r2SCAN meta-GGA predicts that ZrNi<sub>2</sub>Al<sub>5</sub> (I4/mmm) has a phonon-limited resistivity at 300 K along the best direction in r2SCAN of 11.41 μΩ cm, a ratio of the highest to the lowest resistivity by direction in r2SCAN of 2.22, a phonon-limited resistivity at 77 K by Ziman's formula in r2SCAN of 1.60 μΩ cm, a rise of the phonon-limited resistivity with temperature at 300 K in r2SCAN of 0.388 % per K, a Drude lifetime of the electrons at 300 K of 19.9 fs and a plasma energy in r2SCAN of 4.20 eV.

r2SCAN meta-GGA predicts that CsCl-type ScCu has a phonon-limited resistivity at 300 K along the best direction in r2SCAN of 23.16 μΩ cm, a ratio of the highest to the lowest resistivity by direction in r2SCAN of 1, a phonon-limited resistivity at 77 K by Ziman's formula in r2SCAN of 4.62 μΩ cm, a rise of the phonon-limited resistivity with temperature at 300 K of 0.349 % per K, a Drude lifetime of the electrons at 300 K in r2SCAN of 6.9 fs and a plasma energy in r2SCAN of 5.54 eV.

r2SCAN meta-GGA predicts that Ba2Mg3Cd (R-3m) has a phonon-limited resistivity at 300 K along the best direction in r2SCAN of 79.78 μΩ cm.

r2SCAN meta-GGA gives ScMgIr2 (Fm-3m) a phonon-limited resistivity at 300 K along the best direction in r2SCAN of 3.55 μΩ cm, a ratio of the highest to the lowest resistivity by direction in r2SCAN of 1, a phonon-limited resistivity at 77 K by Ziman's formula in r2SCAN of 0.61 μΩ cm, a rise of the phonon-limited resistivity with temperature at 300 K in r2SCAN of 0.361 % per K, a Drude lifetime of the electrons at 300 K in r2SCAN of 26.6 fs and a plasma energy in r2SCAN of 7.19 eV.

r2SCAN meta-GGA gives SrNiAsH<sub>2</sub> (P-6m2) a phonon-limited resistivity at 300 K along the best direction in r2SCAN of 19.52 μΩ cm, a ratio of the highest to the lowest resistivity by direction in r2SCAN of 1.26, a phonon-limited resistivity at 77 K by Ziman's formula in r2SCAN of 3.11 μΩ cm, a rise of the phonon-limited resistivity with temperature at 300 K of 0.41 % per K, a Drude lifetime of the electrons at 300 K in r2SCAN of 13.2 fs and a plasma energy in r2SCAN of 4.20 eV.

r2SCAN meta-GGA gives CeCoSi (P-62m) a phonon-limited resistivity at 300 K along the best direction in r2SCAN of 48.87 μΩ cm, a ratio of the highest to the lowest resistivity by direction in r2SCAN of 3.53, a phonon-limited resistivity at 77 K by Ziman's formula in r2SCAN of 19.18 μΩ cm, a rise of the phonon-limited resistivity with temperature at 300 K of 0.35 % per K, a Drude lifetime of the electrons at 300 K in r2SCAN of 14.1 fs and a plasma energy in r2SCAN of 1.93 eV.

r2SCAN meta-GGA gives CaRhH<sub>3</sub> (Pm-3m) a phonon-limited resistivity at 300 K along the best direction in r2SCAN of 1.93 μΩ cm, a ratio of the highest to the lowest resistivity by direction in r2SCAN of 1, a phonon-limited resistivity at 77 K by Ziman's formula in r2SCAN of 0.14 μΩ cm, a rise of the phonon-limited resistivity with temperature at 300 K in r2SCAN of 0.72 % per K, a Drude lifetime of the electrons at 300 K in r2SCAN of 66.2 fs and a plasma energy in r2SCAN of 6.19 eV.

r2SCAN meta-GGA predicts that ScTiB<sub>4</sub> (P6/mmm) has a phonon-limited resistivity at 300 K along the best direction in r2SCAN of 6.75 μΩ cm, a ratio of the highest to the lowest resistivity by direction in r2SCAN of 1.18, a phonon-limited resistivity at 77 K by Ziman's formula in r2SCAN of 0.16 μΩ cm, a rise of the phonon-limited resistivity with temperature at 300 K of 0.561 % per K, a Drude lifetime of the electrons at 300 K in r2SCAN of 24.2 fs and a plasma energy in r2SCAN of 5.33 eV.

r2SCAN meta-GGA predicts that NaBa(BH<sub>4</sub>)<sub>2</sub> (R-3m) has a phonon-limited resistivity at 300 K along the best direction in r2SCAN of 88.35 μΩ cm.

r2SCAN meta-GGA predicts that CsCu4S3 (P4/mmm) has a phonon-limited resistivity at 300 K along the best direction in r2SCAN of 68.95 μΩ cm.

r2SCAN meta-GGA gives ScAl2C2 (P-3m1) a phonon-limited resistivity at 300 K along the best direction in r2SCAN of 13.35 μΩ cm, a ratio of the highest to the lowest resistivity by direction in r2SCAN of 17.64, a phonon-limited resistivity at 77 K by Ziman's formula in r2SCAN of 1.64 μΩ cm, a rise of the phonon-limited resistivity with temperature at 300 K of 0.431 % per K, a Drude lifetime of the electrons at 300 K in r2SCAN of 11.0 fs and a plasma energy in r2SCAN of 4.79 eV.

r2SCAN meta-GGA predicts that LaReSi (P4/nmm) has a phonon-limited resistivity at 300 K along the best direction in r2SCAN of 57.59 μΩ cm, a ratio of the highest to the lowest resistivity by direction in r2SCAN of 1.97, a phonon-limited resistivity at 77 K by Ziman's formula in r2SCAN of 13.68 μΩ cm, a rise of the phonon-limited resistivity with temperature at 300 K in r2SCAN of 0.35 % per K, a Drude lifetime of the electrons at 300 K in r2SCAN of 6.2 fs and a plasma energy in r2SCAN of 3.39 eV.

r2SCAN meta-GGA gives Sc<sub>2</sub>PtZn (Fm-3m) a phonon-limited resistivity at 300 K along the best direction in r2SCAN of 29.43 μΩ cm, a ratio of the highest to the lowest resistivity by direction in r2SCAN of 1, a phonon-limited resistivity at 77 K by Ziman's formula in r2SCAN of 6.07 μΩ cm, a rise of the phonon-limited resistivity with temperature at 300 K in r2SCAN of 0.35 % per K, a Drude lifetime of the electrons at 300 K in r2SCAN of 8.1 fs and a plasma energy in r2SCAN of 4.52 eV.

r2SCAN meta-GGA predicts that CaCo<sub>2</sub>Si<sub>2</sub> (I4/mmm) has a phonon-limited resistivity at 300 K along the best direction in r2SCAN of 8.44 μΩ cm, a ratio of the highest to the lowest resistivity by direction in r2SCAN of 1.68, a phonon-limited resistivity at 77 K by Ziman's formula in r2SCAN of 1.06 μΩ cm, a rise of the phonon-limited resistivity with temperature at 300 K in r2SCAN of 0.41 % per K, a Drude lifetime of the electrons at 300 K of 24.9 fs and a plasma energy in r2SCAN of 4.12 eV.

r2SCAN meta-GGA gives LaYAc2Sb2 (P-4m2) a phonon-limited resistivity at 300 K along the best direction in r2SCAN of 100.25 μΩ cm, a ratio of the highest to the lowest resistivity by direction in r2SCAN of 4.73, a phonon-limited resistivity at 77 K by Ziman's formula in r2SCAN of 29.93 μΩ cm, a rise of the phonon-limited resistivity with temperature at 300 K in r2SCAN of 0.341 % per K, a Drude lifetime of the electrons at 300 K in r2SCAN of 6.3 fs and a plasma energy in r2SCAN of 2.39 eV.

r2SCAN meta-GGA predicts that LaSi<sub>2</sub> (P6/mmm) has a phonon-limited resistivity at 300 K along the best direction in r2SCAN of 25.17 μΩ cm, a ratio of the highest to the lowest resistivity by direction in r2SCAN of 2.57, a phonon-limited resistivity at 77 K by Ziman's formula of 4.84 μΩ cm, a rise of the phonon-limited resistivity with temperature at 300 K in r2SCAN of 0.37 % per K, a Drude lifetime of the electrons at 300 K in r2SCAN of 4.0 fs and a plasma energy in r2SCAN of 6.19 eV.

r2SCAN meta-GGA gives LiMgRhAl (F-43m) a phonon-limited resistivity at 300 K along the best direction in r2SCAN of 6.98 μΩ cm, a ratio of the highest to the lowest resistivity by direction in r2SCAN of 1, a phonon-limited resistivity at 77 K by Ziman's formula in r2SCAN of 0.96 μΩ cm, a rise of the phonon-limited resistivity with temperature at 300 K in r2SCAN of 0.38 % per K, a Drude lifetime of the electrons at 300 K in r2SCAN of 14.3 fs and a plasma energy in r2SCAN of 6.99 eV.

r2SCAN meta-GGA predicts that cubic perovskite BaNbO<sub>3</sub> (Pm-3m) has a phonon-limited resistivity at 300 K along the best direction in r2SCAN of 9.95 μΩ cm.

r2SCAN meta-GGA gives Nb<sub>2</sub>InC MAX phase (P6<sub>3</sub>/mmc) a phonon-limited resistivity at 300 K along the best direction in r2SCAN of 20.03 μΩ cm.

r2SCAN meta-GGA gives RbK3BH4 (P-4m2) a phonon-limited resistivity at 300 K along the best direction in r2SCAN of 11.01 μΩ cm, a ratio of the highest to the lowest resistivity by direction in r2SCAN of 303.25, a phonon-limited resistivity at 77 K by Ziman's formula in r2SCAN of 3.79 μΩ cm, a rise of the phonon-limited resistivity with temperature at 300 K in r2SCAN of 0.34 % per K, a Drude lifetime of the electrons at 300 K in r2SCAN of 44.1 fs and a plasma energy in r2SCAN of 2.60 eV.

r2SCAN meta-GGA predicts that RhPtBe2 (Fm-3m) has a phonon-limited resistivity at 300 K along the best direction in r2SCAN of 2.75 μΩ cm.

r2SCAN meta-GGA gives Mo<sub>3</sub>P<sub>2</sub>S<sub>2</sub> (R3m) a phonon-limited resistivity at 300 K along the best direction in r2SCAN of 20.40 μΩ cm, a ratio of the highest to the lowest resistivity by direction in r2SCAN of 227.15, a phonon-limited resistivity at 77 K by Ziman's formula in r2SCAN of 2.73 μΩ cm, a rise of the phonon-limited resistivity with temperature at 300 K in r2SCAN of 0.41 % per K, a Drude lifetime of the electrons at 300 K of 18.4 fs and a plasma energy in r2SCAN of 2.95 eV.

r2SCAN meta-GGA predicts that Re<sub>2</sub>N (P6<sub>3</sub>/mmc) has a phonon-limited resistivity at 300 K along the best direction in r2SCAN of 21.70 μΩ cm.

r2SCAN meta-GGA predicts that NaOs<sub>2</sub>P<sub>2</sub> (I4/mmm) has a phonon-limited resistivity at 300 K along the best direction in r2SCAN of 31.40 μΩ cm.

r2SCAN meta-GGA predicts that L12 ScPt<sub>3</sub> (Pm-3m) has a phonon-limited resistivity at 300 K along the best direction in r2SCAN of 16.30 μΩ cm, a ratio of the highest to the lowest resistivity by direction in r2SCAN of 1, a phonon-limited resistivity at 77 K by Ziman's formula in r2SCAN of 3.03 μΩ cm, a rise of the phonon-limited resistivity with temperature at 300 K in r2SCAN of 0.35 % per K, a Drude lifetime of the electrons at 300 K of 12.1 fs and a plasma energy in r2SCAN of 4.97 eV.

r2SCAN meta-GGA gives LiCuH<sub>3</sub> (Pm-3m) a phonon-limited resistivity at 300 K along the best direction in r2SCAN of 12.55 μΩ cm, a ratio of the highest to the lowest resistivity by direction in r2SCAN of 1, a phonon-limited resistivity at 77 K by Ziman's formula in r2SCAN of 0.61 μΩ cm, a rise of the phonon-limited resistivity with temperature at 300 K in r2SCAN of 0.597 % per K, a Drude lifetime of the electrons at 300 K in r2SCAN of 9.2 fs and a plasma energy in r2SCAN of 6.50 eV.

r2SCAN meta-GGA gives Ti<sub>2</sub>TaB<sub>4</sub> (Pmm2) a phonon-limited resistivity at 300 K along the best direction in r2SCAN of 8.42 μΩ cm, a ratio of the highest to the lowest resistivity by direction in r2SCAN of 1.51, a phonon-limited resistivity at 77 K by Ziman's formula in r2SCAN of 0.47 μΩ cm, a rise of the phonon-limited resistivity with temperature at 300 K in r2SCAN of 0.514 % per K, a Drude lifetime of the electrons at 300 K of 29.3 fs and a plasma energy in r2SCAN of 4.11 eV.

r2SCAN meta-GGA predicts that HoAl3 (Pm-3m) has a phonon-limited resistivity at 300 K along the best direction in r2SCAN of 7.64 μΩ cm, a ratio of the highest to the lowest resistivity by direction in r2SCAN of 1, a phonon-limited resistivity at 77 K by Ziman's formula in r2SCAN of 0.84 μΩ cm, a rise of the phonon-limited resistivity with temperature at 300 K of 0.385 % per K, a Drude lifetime of the electrons at 300 K in r2SCAN of 17.4 fs and a plasma energy in r2SCAN of 6.07 eV.

r2SCAN meta-GGA gives LiYSbAs (P4/nmm) a phonon-limited resistivity at 300 K along the best direction in r2SCAN of 10.11 μΩ cm, a ratio of the highest to the lowest resistivity by direction in r2SCAN of 42.44, a phonon-limited resistivity at 77 K by Ziman's formula in r2SCAN of 2.23 μΩ cm, a rise of the phonon-limited resistivity with temperature at 300 K in r2SCAN of 0.363 % per K, a Drude lifetime of the electrons at 300 K of 22.5 fs and a plasma energy in r2SCAN of 3.81 eV.

r2SCAN meta-GGA predicts that perovskite CaPdH3 (Pm-3m) has a phonon-limited resistivity at 300 K along the best direction in r2SCAN of 4.28 μΩ cm, a ratio of the highest to the lowest resistivity by direction in r2SCAN of 1, a phonon-limited resistivity at 77 K by Ziman's formula of 0.17 μΩ cm, a rise of the phonon-limited resistivity with temperature at 300 K in r2SCAN of 0.78 % per K, a Drude lifetime of the electrons at 300 K in r2SCAN of 34.4 fs and a plasma energy in r2SCAN of 5.76 eV.

r2SCAN meta-GGA predicts that Hf<sub>2</sub>CuAl<sub>5</sub> (P4/mmm) has a phonon-limited resistivity at 300 K along the best direction in r2SCAN of 7.99 μΩ cm, a ratio of the highest to the lowest resistivity by direction in r2SCAN of 1.24, a phonon-limited resistivity at 77 K by Ziman's formula in r2SCAN of 1.16 μΩ cm, a rise of the phonon-limited resistivity with temperature at 300 K in r2SCAN of 0.384 % per K, a Drude lifetime of the electrons at 300 K in r2SCAN of 18.6 fs and a plasma energy in r2SCAN of 5.36 eV.

r2SCAN meta-GGA gives ZrNiPt<sub>2</sub> (P4/mmm) a phonon-limited resistivity at 300 K along the best direction in r2SCAN of 12.12 μΩ cm, a ratio of the highest to the lowest resistivity by direction in r2SCAN of 1.11, a phonon-limited resistivity at 77 K by Ziman's formula in r2SCAN of 2.16 μΩ cm, a rise of the phonon-limited resistivity with temperature at 300 K in r2SCAN of 0.36 % per K, a Drude lifetime of the electrons at 300 K of 62.7 fs and a plasma energy in r2SCAN of 2.45 eV.